First-principles data

MACE-MPA-0 (machine-learned potential) predicts that Ta₂Nb₄C₃ (C2/m) (ordered C2/m structure with 39% unlike-atom pairs) has a ΔEf of -0.6 eV per atom. PBE gives ordered Ga₀.₇₅Al₀.₂₅Sb (P4̄m2) (remark: doubtful: the gap is so narrow that the bands may be crossed or inverted) a calculated band gap of 0.0 eV. PET-MAD-S 1.6 (machine-learned potential) gives Sc2AlBiO6 (R3) (-1% biaxial strain in the (0001) plane) an average volume per atom of 11 Å3/atom. PBEsol gives Nb₃MnSe₆ (P6₃22) an average volume per atom of 20 Å3/atom.